Computed values

Formula, System, Theory, Remark, Interatomic potential energy U(r) at r = 1.8 Å [eV], Interatomic potential energy U(r) at r = 2 Å [eV]
isolated neutral P–Ge diatomic system, "lowest electronic state found, relative to the separate atoms", scalar-relativistic PBE0, not checked against measurements, -2.137, -3.085